Calculated properties

Within r²SCAN, Fe$_{2}$Ag$_{2}$Sr$_{3}$O$_{5}$Se$_{2}$ in I4/mmm is found to have an effective mass of conduction electrons within the a–b plane of 17 m0.
GdTl$_{3}$I$_{6}$ in C2 was studied in r²SCAN+rVV10, where its opposite-spin valence band edge below the VBM equals 0.05 eV and its CBM offset between the two spin channels equals 0.78 eV.
Al$_{2}$AuSc$_{2}$ in P4/mbm was studied in r²SCAN, where its modulus of rigidity equals 44.1 GPa, its Young's modulus equals 115 GPa, its Poisson's ratio ν equals 0.30, its density ρ equals 5.91 g/cm³, its bulk modulus under hydrostatic loading equals 95.3 GPa and its universal elastic anisotropy index equals 3.2.
Co3Rh in P63/mmc was studied in r²SCAN, where its ε$_{1}$ at 633 nm equals -8.3 and its ε$_{2}$ at 633 nm equals 41.
AgPS$_{3}$ in C2/m was studied in r²SCAN, where its C$_{11}$ equals 30.2 GPa, its C$_{12}$ equals 6.7 GPa, its C$_{13}$ equals 10.0 GPa, its C$_{22}$ equals 27.1 GPa, its C$_{23}$ equals 21.2 GPa and its C$_{33}$ equals 41.7 GPa.
PdNiAgO$_{4}$ in Imma was studied in r²SCAN+U, where its bulk-to-shear modulus ratio equals 6.15, its longitudinal sound velocity v$_{L}$ equals 5.15 km s⁻¹, its shear wave velocity equals 1.88 km s⁻¹, its average sound velocity equals 2.14 km s⁻¹, its Debye temperature (Θ$_{D}$) equals 281 K and its minimum lattice thermal conductivity equals 0.97 W/(m·K).
Within r²SCAN+rVV10, RhSBr in C2/m is found to have an electron band mass of 0.49 m0.
C10H3Br2Cl2IN2 in P1 was studied in r²SCAN+rVV10, where its C$_{45}$ equals 0.4 GPa, its C$_{46}$ equals 0.8 GPa and its C$_{56}$ equals 0.4 GPa.
Within HSE06, NpGeI$_{6}$ in C2/m is found to have a calculated lowest direct bandgap of 1.57 eV.
Within r²SCAN, Lu2ZnO4 in Fd-3m is found to have a formation enthalpy of -3.1 eV per atom.
Within r²SCAN, Ni$_{17}$Ca$_{5}$Ge$_{8}$ in Amm2 is found to have a worst-axis ρ$_{0λ}$ of 52.9 ×10⁻¹⁶ Ω m².
Within r²SCAN, Zn$_{5}$ScLa$_{4}$ in P4/mmm is found to have an average QTAIM charge of La of 1.08 e, an average QTAIM charge of Sc of 1.40 e and an average QTAIM charge of Zn of -1.15 e.
Pd$_{2}$HfSc in P4/mmm was studied in r²SCAN (remark: metallic, and in good metals electrons carry most of the heat), where its bulk-to-shear modulus ratio equals 4.01, its longitudinal sound velocity v$_{L}$ equals 4.33 km s⁻¹, its shear wave velocity equals 1.87 km s⁻¹, its average sound velocity equals 2.11 km s⁻¹, its Debye temperature (Θ$_{D}$) equals 240 K and its minimum lattice thermal conductivity equals 0.65 W/(m·K).
Within r²SCAN, IrYLa$_{2}$Sr in P4/mmm is found to have an ε$_{2}$^inter(3 eV) of 9.1 and an ε$_{2}$^inter(5 eV) of 4.5.
Within r²SCAN, Zn$_{4}$Mg$_{8}$La in I4/mmm is found to have an ε$_{2}$^inter(0.5 eV) of 87, an ε$_{2}$^inter(0.75 eV) of 64, an ε$_{2}$^inter(1 eV) of 60, an ε$_{2}$^inter(1.25 eV) of 56, an ε$_{2}$^inter(1.5 eV) of 45 and an ε$_{2}$^inter(2 eV) of 23.
Within r²SCAN+U, MoFeMg$_{2}$O$_{6}$ in P1 is found to have a net spin moment of 0.0 μ_B/atom.
RhAuTe$_{2}$ in R$\bar{3}$m was studied in r²SCAN+rVV10, where its Te 5p orbital occupancy per atom equals 4.2 and its normalized first moment of the occupied Te 5p projected density of states about E$_{F}$ equals -3.85 eV.
Lu$_{3}$O$_{2}$F$_{5}$ in Pnma was studied in r²SCAN, where its formation enthalpy equals -4.3 eV per atom.
Within r²SCAN+rVV10 shifted to the HSE06 gap, C$_{11}$H$_{11}$BrN$_{2}$O$_{2}$ in P2$_{1}$ is found to have an index of refraction at 47° to the a-axis for a wavelength of 589 nm of 1.65, a refractive index at 589 nm for light polarized along b of 1.94 and a refractive index n for 589 nm light polarised at 29° to the c axis of 2.40.
Li4ZnReO6 in C2 was studied in r²SCAN, where its formation enthalpy equals -2.0 eV per atom.
Within r²SCAN, Ni$_{7}$Si$_{3}$ in C2/m is found to have a C$_{44}$ of 101 GPa, a C$_{55}$ of 46.5 GPa, a C$_{66}$ of 100 GPa, a C$_{15}$ of 11.9 GPa, a C$_{25}$ of 22.0 GPa and a C$_{35}$ of -15.9 GPa.
CoZnLa$_{2}$O$_{6}$ in R$\bar{3}$ was studied in r²SCAN+U shifted to the HSE06 gap, where its calculated onset–gap separation (E$_{onset}$ − E$_{gap}$) equals 0.02 eV, its threshold energy for direct absorption of 10 per micrometer equals 2.78 eV, its direct optical absorption coefficient α at λ = 589 nm equals 0.00 per μm and its photovoltaic efficiency limit of a 0.5 μm film from direct optical transitions equals 12.3 %.
Within r²SCAN, CaNb$_{2}$O$_{6}$ (calcium metaniobate) in Pbam is found to have a Nb NQCC (absolute value) of 41.6 MHz and a highest Nb NQR frequency of 6.56 MHz.
PuCs$_{2}$I$_{5}$Cl in I4mm was studied in HSE06, where its calculated E$_{g}$ equals 1.3 eV.
Within r²SCAN, Cu$_{2}$Ni$_{4}$Mo in Cmmm is found to have an electronic density of states at the Fermi level N(E$_{F}$) of 0.71 per eV per atom.
Within r²SCAN, AlMnNd$_{3}$S$_{7}$ in P6$_{3}$ is found to have a m$_{e}$* (DOS) of 4.3 m0, a conduction band effective density of states N$_{c}$ at 300 K of 2.2e+20 cm^-3, a spacing of the two lowest conduction bands in the spin channel of the CBM of 0.00 eV, an effective mass of holes of 2.6 m0, a hole DOS mass m$_{dh}$ of 4.3 m0 and a N$_{v}$ at 300 K of 2.2e+20 cm^-3.
Ni$_{2}$Hf$_{3}$Si$_{3}$ in Cmcm was studied in r²SCAN, where its EFG tensor eigenvalue V$_{zz}$ for Ni equals 1.61 ×10²¹ V/m², its η of the EFG at Ni equals 0.08, its Ni NQCC (absolute value) equals 6.29 MHz and its highest Ni NQR frequency equals 3.15 MHz.
Within r²SCAN, Sc$_{3}$PSe$_{2}$ in C2/m (remark: metallic, and in good metals electrons carry most of the heat) is found to have a bulk-to-shear modulus ratio of 1.54, a longitudinal sound velocity v$_{L}$ of 6.10 km s⁻¹, a shear wave velocity of 3.60 km s⁻¹, an average sound velocity of 3.99 km s⁻¹, a Debye temperature (Θ$_{D}$) of 438 K and a minimum lattice thermal conductivity of 1.0 W/(m·K).
V2RhIr3 in Cmmm was studied in r²SCAN, where its bulk modulus B equals 308 GPa.
Within r²SCAN, Ga$_{2}$MgLa$_{8}$ in Immm is found to have an ε$_{2}$^inter(0.5 eV) of 96, an ε$_{2}$^inter(0.75 eV) of 64, an ε$_{2}$^inter(1 eV) of 51, an ε$_{2}$^inter(1.25 eV) of 40, an ε$_{2}$^inter(1.5 eV) of 35 and an ε$_{2}$^inter(2 eV) of 24.
Within r²SCAN, InCu$_{9}$Mg$_{2}$ in R$\bar{3}$m is found to have a CIELAB lightness L* of 87, a CIELAB a* of 4, a CIE b* of 7 and a metric chroma C*$_{ab}$ of 9.
Within r²SCAN, Ti$_{5}$Si in Cmmm is found to have an average Bader volume of Ti of 14.9 Å³ and an average Bader volume of Si of 23.1 Å³.